We ran PBEsol on Zn2Ta (No. 227) (-0.5% uniaxial strain parallel to [111]) and found that its N(EF) is 0.363 states/eV per atom, its E_strained − E_unstrained is 0.292 meV/atom and its applied uniaxial stress (σ > 0 for tension) is -1.305 GPa. When Zn4Sc (No. 139) is calculated with PBEsol, the N(EF) is 0.256 states/eV per atom. When Cu2BaAs2 (No. 139) is calculated with PBE, the N(EF) is 0.486 states/eV per atom. We ran WC on Cd2SbI (No. 187) (at 0.5 gigapascals) and found that its N(EF) is 0.375 states/eV per atom and its Fermi velocity averaged over the Fermi surface is 6.242 10⁵ m/s. When AuCoMg (No. 38) (at 2.5 gigapascals) is calculated with PBEsol, the N(EF) is 0.779 states/eV per atom, the spin polarization near EF is -55.50 % and the highest spin magnetic moment among all atomic sites is 1.577 μB. When ReSTe (No. 187) is calculated with PBE, the N(EF) is 0.787 states/eV per atom, the spin polarization near EF is 13.42 % and the highest spin magnetic moment among all atomic sites is 0.356 μB. We ran r2SCAN on zinc-blende SnGe (at 1.5 gigapascals) and found that its N(EF) is 0.004 states/eV per atom. When Pt2GeSi (No. 31) (+2% biaxial strain parallel to (010), zero out-of-plane strain) is calculated with PBE, the N(EF) is 0.247 states/eV per atom. When BaRbFe4As4 (Cmmm) (no spin) is calculated with LDA, the N(EF) is 0.861 states/eV per atom. We ran PBEsol on ZrNbCN (No. 123) (-1% uniaxial strain parallel to [100]) and found that its N(EF) is 0.351 states/eV per atom, its Fermi velocity averaged over the Fermi surface is 7.900 10⁵ m/s, its E_strained − E_unstrained is 1.605 meV/atom and its applied uniaxial stress (σ > 0 for tension) is -4.422 GPa. When TaMoC2 (R-3m) (+3.6% biaxial strain in the (10-10) plane, other dimensions held) is calculated with r2SCAN, the N(EF) is 0.461 states/eV per atom and the Fermi velocity averaged over the Fermi surface is 5.948 10⁵ m/s. We ran PBEsol on TiN (at 9 gigapascals) and found that its N(EF) is 0.393 states/eV per atom, its Fermi velocity averaged over the Fermi surface is 7.555 10⁵ m/s, its isotropic shear modulus μ (Hill approximation) is 220.4 GPa, its E_VRH is 543.7 GPa, its C11 is 738.8 GPa and its C12 is 140.1 GPa. Experimentally, TiN (Fm-3m) at ambient pressure has a shear modulus of 173 GPa (Brillouin scattering) and a Young's modulus of 440 GPa. Experimentally, TiN (cubic, Fm-3m) at ambient pressure has a C11 of 625 GPa and a C12 of 171 GPa. We ran WC on HfN (P-6m2) and found that its N(EF) is 0.857 states/eV per atom. We ran PBE on Ti2YSi2 (No. 164) and found that its N(EF) is 0.712 states/eV per atom, its spin polarization near EF is 10.03 % and its highest spin magnetic moment among all atomic sites is 0.690 μB. When Bi2HfSrSb4 (No. 123) is calculated with PBEsol (remark: doubtful: the k-mesh, or the interpolation on it, may be too coarse), the N(EF) is 0.722 states/eV per atom. We ran PBEsol on ZrTiH4 (C2/m) and found that its N(EF) is 0.259 states/eV per atom.